- pyrite-type ruthenium ditelluride: r²SCAN+rVV10 bulk modulus K 126 GPa
- Er2FeOs3 (P63/mmc): r²SCAN bulk modulus K 191 GPa
- Sc2Co3Be (R-3m): r²SCAN bulk modulus K 125 GPa
- Nb4Ge2C (Fd-3m): r²SCAN bulk modulus K 211 GPa